DFT results

CuAlSeS (space group I2₁2₁2₁) by r2SCAN+rVV10 => ρ 4.24 g/cc, energy relative to competing phases 8 meV per atom, cohesive energy of the solid 4.26 eV atom⁻¹